When a freestanding HfO2 membrane with (001) faces and 6 cation layers, derived from the tetragonal P42/nmc polymorph (indexed with a = 3.6 Å, b = 3.6 Å, c = 5.2 Å, coverage of 1 NH3 per 25 Å² on each surface) is calculated with r²SCAN on r²SCAN+rVV10 geometries (remark: not checked against measurements; the film left that phase as it relaxed, and what it became depends on the search), the surface excess energy per unit area relative to the parent crystal and gaseous NH3 at 0 K, averaged over both sides is 0.505 J m⁻², the ΔE vs. bulk m-phase (P21/c) and free NH3 at 0 K is 281.2 meV per cation and the mean NH3 uptake energy per molecule, relative to the adsorbate-free film (negative if downhill) is -1.555 eV.
When a freestanding (110)-oriented cubic Fm-3m ZrO2 thin film with a thickness of 8 cation layers (each surface carrying 3 added H2O per 36 Å²) is calculated with r²SCAN+rVV10 (remark: not checked against measurements; the film left that phase as it relaxed, and what it became depends on the search), the surface excess energy per unit area relative to the parent crystal and gaseous H2O at 0 K, averaged over both sides is -0.452 J m⁻² and the ΔE vs. bulk m-phase (P21/c) and free H2O at 0 K is 9.4 meV per cation.
When a free-standing (001) slab of polar orthorhombic (Pca21) Hf0.5Zr0.5O2 with 6 cation layers (polar along c, alternating Hf/Zr cation planes, 26 Å² surface cell with 1 NH3 added per face, faces named after the polarization direction as cut) is calculated with HSE06 on r²SCAN+rVV10 geometries (remark: not checked against measurements; the film left that phase as it relaxed, and what it became depends on the search), the surface excess energy per unit area relative to the parent crystal and gaseous NH3 at 0 K, averaged over both sides is 0.814 J m⁻² and the ΔE vs. bulk m-phase (P21/c) and free NH3 at 0 K is 291.2 meV per cation.
We ran r²SCAN+rVV10 on free-standing wz-AlN(0001) (bulk space group P6_3mc, thickness of 2 cation layers) (2×2 cell, with 1 × (N³⁻ added on the positive face and N³⁻ taken off on the negative face) per 33 Å² cell, faces named by its polarization as cut) (remark: not checked against measurements; unsure, as the film's gap is nearly or fully closed in r2SCAN+rVV10; the film left that phase as it relaxed, and what it became depends on the search; the phase may yet survive in DFT) and found that its surface excess energy per unit area relative to the parent crystal, averaged over both sides is 3.431 J m⁻², its total energy with respect to the bulk wurtzite structure (space group P63mc) is 1784.4 meV per cation and its vacuum level (VL) offset of the +P face with respect to the −P face is 0.50 eV.